Calculated properties

## Zr₂W₂C₃ (R3̄m), Hf_W defect, substitution level 1/8
N12 results
DOS within ~0.4 eV of EF: 0.339 states/eV per atom

## Ti5Nb3C4 (Cm), neutral C vacancy (site 3 of 3), 24-atom cell, from the pure elements
MACE-MPA-0 (machine-learned potential) results
defect formation enthalpy ΔHf: 2.5 eV

## Fe₂Ir₅Ni₂, (001)-oriented film, ~11 Å thick, indexed on the ordered crystal's axes, outermost Fe replaced by Ru
vdW-DF-C09 results
calculated band gap: 0.0 eV

## Sc₂InN(101̄0) slab (P6₃/mmc), 5.6 Å thick
DFT-PBEsol results
γ_surf: 1.7 J/m2